Simulation summary

Formula; Symmetry; Case; Method; Remark; Quadrupole coupling eQVzz/h of ⁶⁹Ga [MHz]; Net spin on the atom (in its Voronoi cell) [electrons]
wurtzite GaN; P63mc; Pt on Ga's site, charge +1, spin 1, about Cs symmetry, nucleus: Ga with 4 N at 1.94 to 1.95 Å, 3.28 Å from the atom with the most spin, mean of 2 alike; r²SCAN on HSE06 geometries; the ground state is unsure; 5.64; 0.006